DFT results

hydrogenated amorphous carbon with 36 atomic percent hydrogen (simulated as C96H54), reaction C=C + H2O → C(OH)-CH of one molecule with one C=C bond, at one 1.35 Å bond picked for a low transition state, with the attacked C bonded to 3 C, and the double bond's other C to 3 C at angles of 109° and 115° to the bond, with the molecule beside it, before it reacts by r2SCAN+rVV10 (remark: the glass is a bond-switching model) -> Bader charge of the attacked C -0.17 e, Bader charge of the double bond's other C 0.01 e, Bader charge of the molecule's O -1.24 e, Bader charge of the transferred H 0.61 e